Simulation summary

Within DFT-r2SCAN, ErAu (Pm-3m) is found to have a calculated density of 13.66 g/cm^3, an E_hull (compound itself excluded from the hull) of 31 meV/atom and an electronic density of states at the Fermi level N(E_F) of 0.45 per eV per atom. K₂MgCoF₆ (No. 225) was studied in DFT-r2SCAN, where its net magnetic moment μ equals 0.0 μB per atom.